First-principles data

Within r²SCAN, monoclinic AgAuSe (space group C2/m) is found to have a bulk modulus of 32 GPa. Sr3Ag2Fe2O5S2 (space group I4/mmm) was studied in r²SCAN, where its bulk modulus equals 97 GPa. Within r²SCAN+rVV10, Ca4ScTe5 (space group I4/mmm) is found to have a bulk modulus of 46 GPa. Within r²SCAN, Nd2MoC2 (space group P42/mnm) is found to have a bulk modulus of 130 GPa. Within r²SCAN, Sc2AsSe (space group P4/mmm) is found to have a bulk modulus of 91 GPa. L10 MnIr was studied in r²SCAN, where its bulk modulus equals 225 GPa. Within r²SCAN, HfZrP2 (space group P-3m1) is found to have a bulk modulus of 147 GPa. ZrNbSi (space group Pnma) was studied in r²SCAN, where its bulk modulus equals 160 GPa. MnCrNbO6 (space group P42nm) was studied in r²SCAN+U, where its bulk modulus equals 231 GPa. Within r²SCAN+U, monoclinic Sr$_{4}$MoO$_{6}$ (space group C2/c) is found to have a bulk modulus of 102 GPa. Within r²SCAN, tetragonal La$_{2}$NiRh$_{4}$Sb$_{3}$ (space group P$\bar{4}$m2) is found to have a bulk modulus of 127 GPa. monoclinic Mg$_{4}$In$_{5}$Sn$_{2}$ (space group P2/m) was studied in r²SCAN, where its bulk modulus equals 45 GPa. Within r²SCAN, orthorhombic MoFe$_{2}$B$_{4}$ (space group Immm) is found to have a bulk modulus of 261 GPa. cubic EuHg (space group Pm$\bar{3}$m) was studied in r²SCAN, where its bulk modulus equals 42 GPa. orthorhombic ordered W$_{0.5}$Mo$_{0.5}$ (space group Cmmm) was studied in r²SCAN, where its bulk modulus equals 297 GPa. Within r²SCAN+U, triclinic BaCoNb$_{2}$O$_{8}$ (space group P$\bar{1}$) is found to have a bulk modulus of 46 GPa. Within r²SCAN, monoclinic CoAsP (space group P2$_{1}$/c) is found to have a bulk modulus of 158 GPa. AgAuGa (space group P-6m2) was studied in r²SCAN, where its bulk modulus equals 104 GPa. Within r²SCAN, black dioptase (copper(II) metasilicate) (space group R$\bar{3}$) is found to have a bulk modulus of 89 GPa. Within r²SCAN+U, La2NiTiO6 (space group P21/c) is found to have a bulk modulus of 168 GPa. Within r²SCAN, hexagonal LaCoP (space group P6$_{3}$/mmc) is found to have a bulk modulus of 108 GPa. Within r²SCAN, monoclinic YCu$_{2}$As$_{2}$O$_{4}$Te$_{2}$ (space group C2/m) is found to have a bulk modulus of 46 GPa.